| Formula | Space group | Method | Mean atomic volume [Å³ per atom] |
|---|---|---|---|
| Hf2RuRh | Fm-3m | r2SCAN+D3(BJ)+SOC | 16.8 |
| orthorhombic Mo1 N4 Ta2 W1 | Amm2 | DFT (r2SCAN) | 10.5 |